Q: What does r2SCAN give for Ti₂Ge [P4/nmm, no. 129]?
A: The Ge-site V_zz is -3.07 ×10²¹ V/m², the Ge-site field-gradient asymmetry parameter is 0.34, the magnitude of e²qQ/h at the Ge site is 14.6 MHz and the maximum germanium nuclear quadrupole resonance (NQR) frequency is 2.41 MHz.

Q: What does r2SCAN+rVV10 give for Na₂AgAsSe₄ [I4̄, no. 82]?
A: The minimum arsenic–selenium bond distance d_min is 2.34 Å, the minimum silver–selenium bond distance d_min is 2.65 Å and the minimum sodium–selenium bond distance d_min is 2.90 Å.

Q: What does r2SCAN shifted to the HSE06 gap give for Sr₃AgF₇ [Cmcm, no. 63]?
A: The E_onset (direct absorption, α = 1/μm) is 5.39 eV, the computed absorption edge offset above E_g is 1.08 eV, the E_onset (direct absorption, α = 10/μm) is 7.48 eV, the α_direct at λ = 589 nm is 0.00 per μm and the ideal solar conversion efficiency of a 0.5 micron thick PV cell without phonon-assisted absorption is 0.0 %.

Task: estimate the HSE06 result for Rb₃LaSc₂Se₆ [C2/m, no. 12].
Answer: computed band-gap energy 2.55 eV